## hexagonal BaAsSi (P-6m2, #187)
PBEsol results
resistivity times mean free path, ρλ (in the basal plane): 12.94 10⁻¹⁶ Ω m²
resistivity times mean free path, ρλ (along c): 24.38 10⁻¹⁶ Ω m²

## tetragonal ZrYP2 (P4/mmm, #123)
r²SCAN+D3(BJ) results
resistivity times mean free path, ρλ (in the basal plane): 15.31 10⁻¹⁶ Ω m²
resistivity times mean free path, ρλ (along c): 13.78 10⁻¹⁶ Ω m²

## tetragonal Mo5Nb (P4/mmm, #123)
PBEsol results
resistivity times mean free path, ρλ (in the basal plane): 6.916 10⁻¹⁶ Ω m²
resistivity times mean free path, ρλ (along c): 7.251 10⁻¹⁶ Ω m²
Poisson's ratio (Hill average): 0.308
longitudinal speed of sound in a polycrystal: 6.430 km/s
transverse speed of sound in a polycrystal: 3.387 km/s
elastic Debye temperature: 450.7 K

## tetragonal SnCuY2 (P4/mmm, #123)
GAM results
remark: doubtful: it relaxed to a cell whose proportions differ from the given one's by over 8%
resistivity times mean free path, ρλ (in the basal plane): 16.69 10⁻¹⁶ Ω m²
resistivity times mean free path, ρλ (along c): 19.44 10⁻¹⁶ Ω m²

## TaGeSi (I4mm)
r²SCAN results
resistivity times mean free path, ρλ (in the basal plane): 11.88 10⁻¹⁶ Ω m²
resistivity times mean free path, ρλ (along c): 16.50 10⁻¹⁶ Ω m²

## VRuSi (I4mm), on the lattice of MoRuSi
r²SCAN+D3(BJ)-ATM results
resistivity times mean free path, ρλ (in the basal plane): 13.62 10⁻¹⁶ Ω m²
resistivity times mean free path, ρλ (along c): 7.921 10⁻¹⁶ Ω m²

## tetragonal PdIr2Zr (P4/mmm, #123), in the unit cell of ZrIr2Ni
r²SCAN results
resistivity times mean free path, ρλ (in the basal plane): 8.350 10⁻¹⁶ Ω m²
resistivity times mean free path, ρλ (along c): 10.86 10⁻¹⁶ Ω m²

## rhombohedral SnTi2N (R3m, #160)
r²SCAN results
resistivity times mean free path, ρλ (in the basal plane): 9.613 10⁻¹⁶ Ω m²